Simulation summary

Nb2CoZn in P4/mmm by HSE06 (remark: doubtful: the reference from which the result counts may be unsound) -> ΔE_f 0.11 eV atom⁻¹
C28H22O2S4 in P21/c, at 1 GPa by SCC-DFTB+LJ (tight binding) -> directional harmonic mean hole mass ⟨1/m_h*⟩⁻¹ 3.179 mₑ